DFT results

## Al2SnSe4 (Cccm)
DFT-HSE06 results
electronic permittivity: 8.05
refractive index: 2.84
birefringence: 0.218
reflectance below the gap: 0.229
electronic polarisability: 29.8 Å³ per formula unit

## Y2CuAuO4 (P-6m2), at 600 kelvin
DFT-r2SCAN results
lattice thermal conductivity (a): 4.8 W/(m K)
lattice thermal conductivity (b): 4.8 W/(m K)
lattice thermal conductivity (c): 4.7 W/(m K)

## CrVO4-type thallic phosphate, at 600 kelvin
DFT-r2SCAN results
lattice thermal conductivity (a): 2.2 W/(m K)
lattice thermal conductivity (b): 1.2 W/(m K)
lattice thermal conductivity (c): 1.7 W/(m K)

## BiRuSe (P21/c), electrons
HSE06+SOC results
highest power factor over relaxation time (with a coefficient of at least 100 microvolt per K, 300 K): 7.3 ×10¹⁰ W/(m K² s)

## MgSiTeO6 (P-31c)
DFT-r2SCAN results
rms displacement along one axis at 0 K (Mg): 0.053 Å
rms displacement along one axis at 0 K (Si): 0.040 Å
rms displacement along one axis at 0 K (Te): 0.028 Å
rms displacement along one axis at 0 K (O): 0.050 Å

## Ca3SbBO3 (P63/mmc)
DFT-r2SCAN results
vibrational free energy (50 K): 68 meV/atom
vibrational free energy (100 K): 66 meV/atom
vibrational free energy (200 K): 54 meV/atom
vibrational free energy (298 K): 33 meV/atom
vibrational free energy (600 K): -65 meV/atom
vibrational free energy (1000 K): -251 meV/atom

## BaSr2CaSb2O (I4mm)
r2SCAN+SOC results
remark: The undoped crystal's own electrons and holes change the coefficient by 10 μV/K or more up to 10¹⁸ per cm³ at 900 K, and the second set's often at heavier doping and lower temperature too. Those values hang on the gap, and on giving electrons and holes the same relaxation time. r2SCAN usually makes a gap too narrow. HSE06 gives these bands a gap of 1.27 eV
undoped Seebeck coefficient (600 K): -184 μV/K
undoped Seebeck coefficient (900 K): -169 μV/K

## Ti4CN3 (Pm-3m)
DFT-r2SCAN results
zero point swelling: 0.77 % of volume
volume at 300 K: 9.73 Å³/atom
density at 300 K: 5.24 g/cm³
static bulk modulus: 288 GPa
bulk modulus at 0 K: 281 GPa
bulk modulus at 300 K: 277 GPa

## Sr4FeRuO8 (Cmmm), at 600 kelvin
r2SCAN+U results
median free path (heat carriers): 9.8 nm
median speed (heat carriers): 3.3 km/s
median lifetime (heat carriers): 3.2 ps

## ZnSiAsP (Cc)
HSE06+SOC results
undoped Seebeck coefficient (900 K): -162 μV/K

## CuIn2PS2 (I-4m2)
DFT-HSE06 results
electronic permittivity: 7.62
refractive index: 2.76
birefringence: 0.014
reflectance below the gap: 0.219
electronic polarisability: 22.4 Å³ per formula unit

## Ac2Zr2O7 (Fd-3m), at 600 kelvin
DFT-r2SCAN results
frequency below which heat is carried in 100 nm grains (50%): 75 cm-1
frequency below which heat is carried in 100 nm grains (90%): 292 cm-1